First-principles data

| crystal | case | theory | remark | core-level Hf 4f7/2 binding-energy shift (relative to the substrate's own line) [eV] |
|---|---|---|---|---|
| fluorinated (001) surface of monoclinic HfO$_2$ with a bridging F coverage of 7.6 nm⁻² | surface Hf atom (bonded to 4 O and 2 F, and to F of the adsorbate; 1.1 Å below the adsorbate-free surface's top heavy atom; one of 2 alike) beside reacted hexafluorobutadiene (split into C4F5 (on Hf and O) and F (on Hf)), adsorbed at a surface density of 0.95 × 10¹⁴ per cm² | PBEsol ΔSCF on r2SCAN+rVV10 geometries | its lab check passed, but had no case like this; one of several forms of this termination; the surface is metastable, as it has a lower form; other products may be lower; less sure for a transition metal in a compound | 0.16 |